r²SCAN with HSE06 band edges predicts that substitutional Ru on the Cd site in zinc-blende cadmium sulfide (space group F-43m) (Δμ_i = 0 for all elements, relative to the elemental phases) (remark: not checked against measurements) has a defect formation energy at mid-gap of 2.73 eV and a ground-state defect charge for E_F − E_V = E_g/2 of 1 e.
r²SCAN+rVV10 with HSE06 band edges gives substitutional Si on the In site in indium phosphide (Δμ_i = 0 for all elements, relative to the elemental phases) (remark: not checked against measurements) a defect formation energy at mid-gap of 0.49 eV and a ground-state defect charge for E_F − E_V = E_g/2 of 1 e.
r²SCAN with HSE06 band edges predicts that an interstitial Ti atom in ferroelectric lithium tantalate (space group R3c) (Δμ_i = 0 for all elements, relative to the elemental phases) (remark: a lower state may be missing; the guest may have taken a host atom's site; not checked against measurements) has a defect formation energy at mid-gap of -5.71 eV and a ground-state defect charge for E_F − E_V = E_g/2 of 4 e.
HSE gives substitutional Ta on the Ti site in rutile titanium dioxide (Δμ_i = 0 for all elements, relative to the elemental phases) (remark: a hybrid suits this metal reservoir poorly; not checked against measurements) a defect formation energy at mid-gap of -0.67 eV, a ground-state defect charge for E_F − E_V = E_g/2 of 1 e, a formation energy at the VBM for charge state +1 of -2.38 eV and a formation energy at the VBM for charge state 0 of 0.80 eV.
HSE gives Cl on O's site in bixbyite In2O3 (space group Ia-3) (with the pure elements as reservoirs) (remark: not checked against measurements) a defect formation energy at mid-gap of 1.26 eV, a ground-state defect charge for E_F − E_V = E_g/2 of 1 e and a formation energy at the VBM for charge state +1 of -0.05 eV.
r²SCAN with HSE06 band edges gives interstitial Cu in Pb2ZrTiO6 (space group R3m) (with the pure elements as reservoirs) (remark: a lower state may be missing; not checked against measurements) a defect formation energy at mid-gap of 1.69 eV and a ground-state defect charge for E_F − E_V = E_g/2 of 1 e.
HSE predicts that an interstitial K atom in disilicon dinitride oxide (space group Cmc21) (Δμ_i = 0 for all elements, relative to the elemental phases) (remark: a lower state may be missing; not checked against measurements) has a defect formation energy at mid-gap of 0.45 eV, a ground-state defect charge for E_F − E_V = E_g/2 of 1 e and a formation energy at the VBM for charge state +1 of -2.85 eV.
rev-vdW-DF2 with HSE06 band edges gives substitutional Hf on the Ga site in monoclinic gallium oxide (4i site, CN = 6 (O), d_avg = 2.00 Å, each μ equal to that of the pure element) (remark: not checked against measurements) a defect formation energy at mid-gap of -4.78 eV and a ground-state defect charge for E_F − E_V = E_g/2 of 1 e.
rev-vdW-DF2 with HSE06 band edges gives interstitial C in zinc-blende GeSi (space group F-43m) (with the pure elements as reservoirs) (remark: a lower state may be missing; not checked against measurements) a defect formation energy at mid-gap of 3.80 eV and a ground-state defect charge for E_F − E_V = E_g/2 of 0.00 e.
rev-vdW-DF2 with HSE06 band edges predicts that substitutional Ru on the Mo site in alpha-molybdenum ditelluride (Δμ_i = 0 for all elements, relative to the elemental phases) (remark: not checked against measurements) has a defect formation energy at mid-gap of 1.18 eV and a ground-state defect charge for E_F − E_V = E_g/2 of 0.00 e.
rev-vdW-DF2 with HSE06 band edges gives an interstitial Mn atom in 2H-tungsten disulfide (space group P63/mmc) (Δμ_i = 0 for all elements, relative to the elemental phases) (remark: a lower state may be missing; not checked against measurements) a defect formation energy at mid-gap of 2.21 eV and a ground-state defect charge for E_F − E_V = E_g/2 of 1 e.
rev-vdW-DF2 with HSE06 band edges gives substitutional Ga on the Ce site in ceria (CeO2) (Δμ_i = 0 for all elements, relative to the elemental phases) (remark: not checked against measurements) a defect formation energy at mid-gap of 7.84 eV and a ground-state defect charge for E_F − E_V = E_g/2 of -1 e.